DFT results

crystal & space group & case & theory & remark & result \\
\hline
Si & Fd$\bar{3}$m, no. 227 & interstitial Ge at the perfect 60° dislocation, Burgers vector 1/2⟨110⟩, line along ⟨110⟩, glide plane (111), core structure: glide set, with a 5/7 ring and its core atoms paired along the line, one defect per 15.4 Å of line & r2SCAN meta-GGA & - & d$_{NN}$(Ge), bulk, q = +2 2.49 Å; Löwdin atomic charge on Ge in the bulk (q = +2) 0.24 e \\
GaSb & F-43m & Ge on Sb's site at the Ga core of the 90° Shockley partial, Burgers vector 1/6⟨112⟩, line along ⟨110⟩, glide plane (111), core structure: glide set, with the double-period reconstruction, one defect per 17.3 Å of line & r2SCAN meta-GGA & - & d$_{NN}$(Ge), bulk, q = -1 2.46 Å; Löwdin atomic charge on Ge in the bulk (q = -1) -0.10 e \\
Nb & Im$\bar{3}$m, no. 229 & Ge on Nb's site at the 1/2⟨111⟩ screw dislocation, b = 1/2⟨111⟩, line direction ⟨111⟩, defect spacing of 8.5 Å along the line & DFT (PBEsol) & - & nearest-neighbor distance of Ge at the dislocation core 2.71 Å; Loewdin partial charge of the germanium atom at the dislocation core -0.49 e; distance from the dislocation core center to the most stable site 3.3 Å; Voronoi excess volume of its most favourable core site before segregation 0.8 % \\
GaAs & F$\bar{4}$3m, no. 216 & Ge on Ga's site at the As core of the perfect 60° dislocation, Burgers vector 1/2⟨110⟩, line along ⟨110⟩, glide plane (111), core structure: glide set, with a 5/7 ring and a single period, one defect per 16.0 Å of line & r2SCAN meta-GGA & - & d$_{NN}$(Ge), bulk, q = +1 2.46 Å; Löwdin atomic charge on Ge in the bulk (q = +1) 0.25 e \\
additional germanium atom in an a-C:H matrix with 36 atomic percent hydrogen & - & q = +1, average of the lowest-energy sites of the cells & r2SCAN meta-GGA & this method missed its lab check; the glass is a bond-switching model; charge or spin leaves the guest in some cells & NN distance around Ge 1.89 Å \\